According to derived from HSE06, and from a hydrogen-like model (on r²SCAN's band mass), and from the study of a defect (r²SCAN, against HSE06's band edges), Mg on Na's site in NaB3 [P4/mbm] has a formation energy of the ionised donor at the conduction-band bottom of 1.72 eV.